DFT results

Compound, Symmetry, Functional, Result
monoclinic SnPd₃Sb₂, P2₁/m, r²SCAN, imaginary part of the interband dielectric function at 3 eV 11; imaginary part of the interband dielectric function at 5 eV 7.1
Sc4AuZnC2, P-6m2, r²SCAN, absolute value of the spin moment μ_S at the Zn site (SOC included) 0.18 μB; net spin moment with SOC 0.30 μB per formula unit
TlSb2Cl7, P-1, r2SCAN+rVV10, avg. Bader charge (Tl) 0.80 e; avg. Bader charge (Sb) 1.70 e; avg. Bader charge (Cl) -0.60 e
rhombohedral Zn₃Mg₃Sc₂, R3m, r²SCAN, reflectance at 450 nm 50 %; reflectance at 550 nm 52 %; reflectance at 633 nm 52 %; reflectance at 650 nm 52 %
monoclinic AuNa₃K₂O₄, C2/m, r²SCAN, C44 16.2 GPa; C55 35.7 GPa; C66 6.4 GPa; C15 -12.3 GPa; C25 -2.4 GPa; C35 15.2 GPa
tetragonal BiCu₂Y₅, I4/mcm, r²SCAN, ΔE_f -0.41 eV per atom
cubic Pd₇Mg₄Si₆, Im-3m, r²SCAN, N(E_F) 0.20 per eV per atom
tetragonal AuPd₅Mg₄, P4/mmm, r²SCAN, average interband ε₂ between 800 and 2500 nm 23